{"formula": "decomposition SiH₃Cl* → SiH₂Cl* + H* over MnP-structured RhSi (011), Si termination, axes b < a < c", "xc": "harmonic transition-state theory on RPBE//rev-vdW-DF2", "log10 of the forward rate constant in s⁻¹ (200 °C)": 10.8, "log10 of the forward rate constant in s⁻¹ (300 °C)": 11.1, "log10 of the forward rate constant in s⁻¹ (400 °C)": 11.4, "log10 of the backward rate constant in s⁻¹ (300 °C, per site at unit coverages)": 3.5, "log10 of the reaction probability per collision from the gas (300 °C)": -5.8}
{"formula": "amorphous In-Zn oxide (In:Zn = 1:3)", "case": "O atom (bonded to 1 In and 3 Zn; 3.97 Å from the defect) at interstitial H (charge +1; as a hydroxyl; nearest metals Zn at 2.4 Å, Zn at 2.4 Å, Zn at 2.5 Å, Zn at 2.9 Å and Zn at 2.9 Å)", "xc": "LAK on r2SCAN geometries", "remark": "such values missed their lab check; a learned potential made the glass", "quadrupole coupling C_Q of ¹⁷O [MHz]": 1.37}
{"formula": "aqueous cleavage of the In-N bond of [In(OH)3-NH2]⁻ (a cluster model of InN in an alkali) by water", "case": "hydrolysis pathway, in pure water, 3 extra water molecules treated explicitly", "xc": "LC-ωPBE-D3(BJ)/SMD//B3LYP-D4", "remark": "this method missed its lab check; the metal has fewer neighbors than in many solids, so may react far more easily than its film; the metal may hold too few waters; ωB97M-V's barriers on metals are below measured ones", "Gibbs energy barrier at 25 °C (largest rise from the reactants or any minimum reached first) [kJ/mol]": 28.7, "log10 of the Eyring rate per bond in s⁻¹ (25 °C, in pure water)": 7.8}
{"formula": "gas-phase reaction VO(OiPr)3 + HF → VOF(OiPr)2 + iPrOH", "xc": "transition-state theory on r2SCAN-D4//PBE0-D3(BJ)", "remark": "not checked against measurements; the barrier from the reactants' complex may be much higher", "log10 of the rate per molecule in s⁻¹ under 100 Pa of the co-reactant (200 °C)": 2.5, "log10 of the rate per molecule in s⁻¹ under 100 Pa of the co-reactant (300 °C)": 2.6, "log10 of the rate per molecule in s⁻¹ under 100 Pa of the co-reactant (400 °C)": 2.7}